Simulation summary

Q: What does ωB97M-V//r2SCAN+rVV10 give for B2H6 adsorbed on bare monoclinic ZrO2(-111) (coverage 0.75 per nm², intact) (remark: not checked against measurements; at best metastable, as a reacted form is lower in r2SCAN+rVV10)?
A: The adsorption energy (negative if bound) is -0.61 eV.

Q: What does rev-vdW-DF2 give for HF on F-precovered Mo(321) (10.8 F/nm²) (1.11 nm² cell) (remark: this method missed its lab check on clean surfaces)?
A: The adsorption energy E_ads (negative = bound) is -0.24 eV.

Q: What does ωB97M-V//r2SCAN+rVV10 give for acetone adsorbed on bare α-MoO3(010) (coverage 0.77 per nm², intact)?
A: The adsorption energy (negative if bound) is -0.54 eV.

Task: estimate the optB88-vdW//rev-vdW-DF2 result for adsorbed SiH3Cl on tetragonal MoSi2(112) (Si termination, 14.5 F/nm² preadsorbed) (1.24 nm² cell) (remark: the same calculation in rev-vdW-DF2 missed its lab check on clean surfaces; the surface itself rearranges; the layer has a lower arrangement that the search missed; may include a further rebuilding of the surface).
Answer: adsorption energy E_ads (negative = bound) -0.46 eV and change in adsorption energy relative to the clean surface (positive = weaker binding) -0.06 eV